First-principles data

r²SCAN+rVV10//rev-vdW-DF2 predicts that the reaction Cu(hfac)(vtms)* → Cu(hfac)* + vtms* on Al-terminated θ-CuAl2(001) precovered with 13.7 H per nm² (1.83 nm² cell, hfac: hexafluoroacetylacetonate, vtms: vinyltrimethylsilane, SiC5H12) (remark: the same calculation in rev-vdW-DF2 missed its lab check on clean surfaces' barriers; the barrier may be far too high, as the path may not begin at the reactant's lowest pose; the saddle has no imaginary mode on a rigid slab; the surface itself rearranges; the layer rearranges into a higher form than its reference, and a lower one may exist; may include a further rebuilding of the surface; further bonds break past the saddle) has an energy of the transition state relative to the gas-phase reactant of -1.43 eV.
optB88-vdW//rev-vdW-DF2 gives the reaction Ru(acac)2(CO)2* → Ru(acac)(CO)2* + acac* on Ru(0001) precovered with 5.0 CH3 per nm² (1.59 nm² cell, acac: acetylacetonate) (remark: the same calculation in rev-vdW-DF2 missed its lab check on clean surfaces' barriers; any barrier to entering the layer is left out) an energy of the transition state relative to the gas-phase reactant of -0.46 eV.
r²SCAN+rVV10//rev-vdW-DF2 gives Rh(acac)3(ads) → Rh(CH3C(O)CHC(CH2)O)(acac)2(ads) + H(ads) on acac-precovered Rh(211) (1.1 acac/nm²) (1.78 nm² cell, acac: acetylacetonate) (remark: the same calculation in rev-vdW-DF2 missed its lab check on clean surfaces' barriers; the barrier may be too high, as the path starts above the reactants' lowest state; any barrier to entering the layer is left out; the slab's lower magnetic state isn't used) an energy of the transition state relative to the gas-phase reactant of -2.84 eV.
optB88-vdW//rev-vdW-DF2 predicts that the reaction MoCp2Cl2* → MoCp2Cl* + Cl* on Mo(110) precovered with 9.1 NH per nm² (periodic surface cell of 1.75 square nanometres) (remark: the same calculation in rev-vdW-DF2 missed its lab check on clean surfaces' barriers; the layer has a lower arrangement that the search missed; the layer rearranges into a higher form than its reference, and a lower one may exist; any barrier to entering the layer is left out) has an energy of the transition state relative to the gas-phase reactant of -1.59 eV.
rev-vdW-DF2 gives SiH3N(CH3)2* → SiH2N(CH3)2* + H* on Ta-precovered, Si-terminated TaSi2(10-12) (17.7 Ta/nm²) (periodic surface cell of 1.53 square nanometres) (remark: this method missed its lab check on clean surfaces' barriers; the layer has a lower arrangement that the search missed) an energy of the transition state relative to the gas-phase reactant of -3.42 eV.
optB88-vdW//rev-vdW-DF2 predicts that the reaction Al(N(CH3)2)2(EtCp)* → Al(N(CH3)2)(EtCp)* + N(CH3)2* on Al-terminated NiAl(100) (remark: the same calculation in rev-vdW-DF2 missed its lab check) has an energy of the transition state relative to the gas-phase reactant of -3.52 eV.
optB88-vdW//rev-vdW-DF2 gives the reaction Ir(CH2CHCHCH2)(Cp)* → Ir(CH2CHCHCH2)* + (Cp)* on Ir(111) precovered with 5.6 CO per nm² (1.61 nm² cell) (remark: the same calculation in rev-vdW-DF2 missed its lab check on clean surfaces' barriers; any barrier to entering the layer is left out; the saddle is mainly another motion than the bond's breaking) an energy of the transition state relative to the gas-phase reactant of -0.09 eV.
RPBE//rev-vdW-DF2 predicts that *SiF2I2 → *SiFI2 + *F on the Si/Ti-terminated Ti5Si3(0001) facet (remark: the program warned about an electronic state; the barrier may be too low, as DFT didn't follow the whole path; it probably has a faster way to split) has an energy of the transition state relative to the gas-phase reactant of -1.11 eV.
r²SCAN+rVV10//rev-vdW-DF2 gives the reaction Si3H8* → SiH3SiH2* + SiH3* on Si-terminated Mo3Si(110) precovered with 3.7 N(CH3)2 per nm² (1.35 nm² cell) (remark: the same calculation in rev-vdW-DF2 missed its lab check on clean surfaces' barriers; the layer rearranges into a higher form than its reference, and a lower one may exist; the search may have missed a lower arrangement of the layer) an energy of the transition state relative to the gas-phase reactant of -1.42 eV and an energy of the transition state less that on the clean surface, both relative to the gas of 0.36 eV.
rev-vdW-DF2 predicts that the reaction Co(Me-amd)2* → Co(CH3NC(CH3)NCH2)(Me-amd)* + H* on Co/Si-terminated CoSi(100) precovered with 3.8 I per nm² (1.56 nm² cell, Me-amd: N,N'-dimethylacetamidinate) (remark: this method missed its lab check on clean surfaces' barriers; the barrier may be far too high, as the path may not begin at the reactant's lowest pose; the search may have missed a lower arrangement of the layer; any barrier to entering the layer is left out) has an energy of the transition state relative to the gas-phase reactant of -2.75 eV.
optB88-vdW//rev-vdW-DF2 predicts that cleavage of WF6* into WF5* + F* on a tetragonal WSi2(112) slab terminated by Si and pre-covered by 3.2 N(CH3)2 per nm² (periodic surface cell of 1.24 square nanometres) (remark: the same calculation in rev-vdW-DF2 missed its lab check on clean surfaces' barriers; any barrier to entering the layer is left out) has an energy of the transition state relative to the gas-phase reactant of -0.97 eV.
RPBE//rev-vdW-DF2 gives AlH(CH3)2* → Al(CH3)2* + H* on Cl-precovered, Al-terminated Al3Ta(110) (8.6 Cl/nm²) (periodic surface cell of 1.4 square nanometres) (remark: the layer has a lower arrangement that the search missed; the surface itself rearranges; counts from the reactant's rearranged layer; may include a further rebuilding of the surface; the barrier may be too low, as DFT didn't follow the whole path) an energy of the transition state relative to the gas-phase reactant of 0.42 eV.
optB88-vdW//rev-vdW-DF2 gives the reaction SiH3N(CH3)2* → SiH2N(CH3)2* + H* on Si-terminated PtSi(011) (axes b < a < c) precovered with 5.1 F per nm² (periodic surface cell of 1.58 square nanometres) (remark: the same calculation in rev-vdW-DF2 missed its lab check on clean surfaces' barriers; the surface itself rearranges; the layer rearranges into a higher form than its reference, and a lower one may exist; any barrier to entering the layer is left out; DFT didn't follow the whole path) an energy of the transition state relative to the gas-phase reactant of -0.35 eV.
rev-vdW-DF2 predicts that the reaction SiHCl3* → SiCl3* + H* on Si-terminated MnP-type RhSi(011) (axes b < a < c) precovered with 20.2 Rh per nm² (1.58 nm² cell) (remark: this method missed its lab check on clean surfaces' barriers; the path may rise further; only an estimate, as no saddle converged; further bonds break past the saddle) has an energy of the transition state relative to the gas-phase reactant of -0.63 eV.
r²SCAN+rVV10//rev-vdW-DF2 gives SiH3Cl* → SiH3* + Cl* on Co-precovered, Si-terminated CoSi2(111) (5.4 Co/nm²) (periodic surface cell of 1.12 square nanometres) (remark: the same calculation in rev-vdW-DF2 missed its lab check on clean surfaces' barriers; the barrier may be too low, as DFT didn't follow the whole path) an energy of the transition state relative to the gas-phase reactant of -1.98 eV.
RPBE//rev-vdW-DF2 predicts that the reaction HCl* → Cl* + H* on Si-terminated NbSi2(10-12) precovered with 5.2 Cl per nm² (1.53 nm² cell) (remark: any barrier to entering the layer is left out) has an energy of the transition state relative to the gas-phase reactant of 0.42 eV.